Simulation summary

CaSn₄Se₆ (space group No. 35)
functional: GGA-PBEsol
calculated Eg: 0.00 eV

Y2IrSi (space group Amm2), (010) surface, 8.3 Å film
functional: optB88-vdW
electronic DOS in a window of about ±0.2 eV centered on the Fermi energy: 0.777 states/eV per atom

SrAg₂GeS₄ (space group No. 23)
functional: optB88-vdW
calculated Eg (direct): 0.950 eV

LuSeO3F (space group P21/m)
functional: r2SCAN meta-GGA
volume per atom: 16.0 Å3/atom

Sc5TeSe5 (space group P-1), neutral Se vacancy (site 1 of 3), 33-atom cell, from the pure elements
functional: HSE06 hybrid DFT
remark: doubtful: it includes the strain energy of another functional's geometry
formation energy E_f: 4.55 eV

Ir₂GeB₂ (space group No. 139)
functional: GGA-PBEsol
electronic DOS in a window of about ±0.4 eV centered on the Fermi energy: 0.369 states/eV per atom

HfPt₄S₂Se₈ (space group No. 8), 2D form, 2 layers
functional: r2SCAN meta-GGA
calculated Eg (direct): 0.815 eV

(100) NiSi surface (space group No. 59), 4.4 Å film
functional: MACE-MPA-0 (machine-learned potential)
remark: doubtful
surface energy: 1.68 J m⁻²

YCuBi₂ (space group No. 129)
functional: DFT-LDA
remark: doubtful
electronic DOS in a window of about ±0.2 eV centered on the Fermi energy: 0.348 states/eV per atom

(100) Ta₄W surface (space group No. 87), 3.6 Å film
functional: DFT-LDA
remark: doubtful: it includes the strain energy of another functional's geometry
surface energy: 3.43 J m⁻²

(112̄0) KTe surface (space group No. 194), 11.1 Å film
functional: DFT-LDA
conduction band minimum below the vacuum level: 3.05 eV

Pb₆STe₅ (space group No. 2), sodium-on-lead substitution (Na_Pb) (next to 1 S and 5 Te), 1 in 12
functional: GGA-PBEsol
calculated largest energy gap near the Fermi level: 0.597 eV
calculated energy separation between the highest filled and lowest empty states: 0.000 eV

(110) CaMgAu₂ surface (space group No. 123), 9.7 Å film
functional: GGA-PBEsol
E_vac − EF: 3.32 eV

(010) Ca₂VO₄ surface (space group No. 55), 13.7 Å film
functional: HSEsol
largest atomic spin magnetic moment: 0.850 Bohr magnetons

ordered CdS₀.₅Se₀.₅ (space group No. 160)
functional: LC-ωPBE
calculated largest energy gap near the Fermi level: 6.214 eV
calculated energy separation between the highest filled and lowest empty states: 6.214 eV

Rh₂Al₅ (space group No. 194), molybdenum-on-rhodium substitution (Mo_Rh) (12-fold site), 1 in 8
functional: HSE06 hybrid DFT
electronic DOS in a window of about ±0.4 eV centered on the Fermi energy: 0.254 states/eV per atom

Pd₄Au₂Cu₅ (space group No. 12)
functional: HSE06 hybrid DFT
remark: doubtful: it includes the strain energy of another functional's geometry
heat of formation: -0.17 eV/atom

double perovskite Sr₂AlTaO₆, zinc-on-aluminum substitution (Zn_Al), 1 in 4
functional: r2SCAN meta-GGA
a-axis length: 7.825 Å
average distance from the dopant site to its 6 nearest neighbors: 1.985 Å
ΔV/V (per-atom volumes): 1.481 %

CaC₁₂ (space group No. 191), 2D form, 3 layers
functional: r2SCAN+D3(BJ)
electronic DOS in a window of about ±0.2 eV centered on the Fermi energy: 0.182 states/eV per atom

Hf5Te4 (space group I4/m)
functional: optPBE-vdW
electronic DOS in a window of about ±0.4 eV centered on the Fermi energy: 0.601 states/eV per atom

(112̄0) Co₃PtNi₂ surface (space group No. 156), 5.1 Å film
functional: r2SCAN meta-GGA
surface energy: 2.16 J m⁻²

ordered Hg₀.₇₅Zn₀.₂₅Se (space group No. 121), neutral mercury monovacancy (V_Hg) (site 2 of 2), 32-atom cell, from the pure elements
functional: PET-MAD-S 1.6+D3(BJ) (machine-learned potential)
formation energy E_f: 1.85 eV

Cd₅Zn₂S₄Se₃ (space group No. 160), neutral cadmium monovacancy (V_Cd) (site 5 of 5), 42-atom cell
functional: GGA-PBEsol
remark: doubtful
M_tot per cell: 0.223 Bohr magnetons
largest atomic spin magnetic moment: 0.041 Bohr magnetons

Rb2CuAuI4Br2 (space group Fmmm)
functional: GGA-PBEsol
volume per atom: 34.8 Å3/atom

TiSnPtSe6 (space group P312), sheet, 4 layers
functional: vdW-DF3-opt2
calculated Eg (direct): 0.435 eV

Ge₃Se₂Te (space group No. 156), sulfur-on-selenium substitution (S_Se) (site 2 of 2), 1 in 8
functional: HSE06 hybrid DFT
remark: doubtful: it includes the strain energy of another functional's geometry
substitution energy: 0.11 eV

Y₄SiGeTe₂ (space group No. 10), selenium-on-tellurium substitution (Se_Te) (site 1 of 2), 1 in 8
functional: HSE06 hybrid DFT
electronic DOS in a window of about ±0.4 eV centered on the Fermi energy: 0.114 states/eV per atom

Ti₆IrPd (space group No. 200), neutral palladium monovacancy (V_Pd), 32-atom cell
functional: OFR2
electronic DOS in a window of about ±0.4 eV centered on the Fermi energy: 1.427 states/eV per atom

(001) TaV₂Si₆ surface (space group No. 21), 19.2 Å film
functional: GGA-PBEsol
electronic DOS in a window of about ±0.2 eV centered on the Fermi energy: 0.559 states/eV per atom

Ta₂O₅ (space group No. 65), scandium-on-tantalum substitution (Sc_Ta), 1 in 12
functional: GGA-PBEsol
remark: doubtful: the moment doesn't fit the electron count, so bands are partly filled on this k-mesh
M_tot per cell: 0.648 Bohr magnetons
largest atomic spin magnetic moment: 0.086 Bohr magnetons

WNi₅PtCu₅ (space group No. 8)
functional: r2SCAN meta-GGA
remark: doubtful: the average over energy may be far from the value at the Fermi level itself, and can even change the other way
electronic DOS in a window of about ±0.4 eV centered on the Fermi energy: 0.580 states/eV per atom

Sr₂SnO₄ (space group No. 64), gallium-on-tin substitution (Ga_Sn), 1 in 4
functional: r2SCAN+rVV10
substitution energy: 1.64 eV